DFT results

compound & theory & shortest bond from adsorbate N to surface Ir [Å] & C-H bond length within the adsorbate [Å] & C-N bond length within the adsorbate [Å] \\
\hline
CH3N/Ir(111) adsorption system & rev-vdW-DF2 & 2.02 & 1.10 & 1.46 \\